Computed values

r²SCAN run on MoNbZr2C4 (space group R3m) finished: ε_2^inter(3 eV) = 12, ε_2^inter(5 eV) = 11
HSE06 run on ordered W0.5Mo0.5Te1.5Se0.5 (space group P3m1) finished: theoretical smallest direct gap = 0.65 eV, theoretical E_gap with SO coupling = 0.32 eV, theoretical smallest direct gap including spin–orbit coupling (SOC) = 0.32 eV